Simulation summary

Crystal & Symmetry & Case & Functional & Density of states within about 0.4 eV of the Fermi energy [states/eV per atom] & Spin polarisation in the vicinity of the Fermi level [%] & Largest atomic spin magnetic moment [μB] \\
\hline
Cr3PtN & R-3m & O substituting for N, 1 in 7 & r2SCAN meta-GGA & 0.912 & 59.08 & 2.288 \\